First-principles data

monoclinic FePt3Ni3 (Cm) / GGA-PBEsol / density of states within about 0.4 eV of the Fermi energy 1.222 states/eV per atom / spin polarisation of the electronic states near the Fermi level -48.32 % / maximum local spin moment 2.842 μB